| compound | case | theory | remark | transition level above valence band of monolayer WSe2 (+1/0) [eV] |
|---|---|---|---|---|
| O vacancy in the near-interface region of amorphous HfO$_2$ on a single WSe$_2$ layer | 5.2 Å into the amorphous HfO2 from interface 1, at a site bonded to 4 Hf | HISS | one site in one model; a metastable level in HSE06; the same calculation in HSE06 missed its lab check | 1.26 |